Hf$_{2}$TeSeH$_{2}$Br$_{2}$ (Pm) / GW (G0W0 from r2SCAN) / theoretical band-gap energy: 2.6 eV
CH3Cl (P21/c), at 4 GPa / rev-vdW-DF2 / theoretical band-gap energy: 5.1 eV
SbGa$_{3}$P$_{4}$ (P3m1) / HSE06 / theoretical band-gap energy: 0.0 eV
Pb$_{3}$AsO$_{4}$F$_{3}$ (P1) / HSEsol / theoretical band-gap energy: 4.9 eV
lead tin sulfide (Pb$_{2}$SnS$_{3}$) (Pmmn), (001) plane strained biaxially by -1% / sX-LDA / theoretical band-gap energy: 0.8 eV
LiCu$_{2}$InTiSe$_{4}$ (P-42m) / PBEsol / theoretical band-gap energy: 1.0 eV
Au-Al compound AuAl (P2$_{1}$/m), uniaxially strained by +1.5% along [001] / r2SCAN / theoretical band-gap energy: 0.0 eV [observed: unstrained AuAl (monoclinic B31, P21/m): band gap 0 eV (metallic, no gap)]
indium gallium antimonide (In$_{4}$GaSb$_{5}$) (I-4), sheared by +2.25% between the [001] and [100] axes / optB88-vdW / theoretical band-gap energy: 0.0 eV [observed: unstrained Ga0.2In0.8Sb (alloy, F-43m): band gap 0.23 eV (polycrystal, 300 K, electrical and optical)]
RuNi12Ga3 (P4/mmm) / PBEsol+DMFT / theoretical band-gap energy: 0.0 eV
Mo$_{2}$Re$_{2}$SSe$_{7}$ (Cm), uniaxially strained by -1.6% along [001] / r2SCAN+D3(BJ) / theoretical band-gap energy: 0.0 eV
HfSi4C4Sn (Cm) / HSE06 / theoretical band-gap energy: 0.0 eV
Ta-Pd compound TaPd (P4/nmm) / SCAN / theoretical band-gap energy: 0.0 eV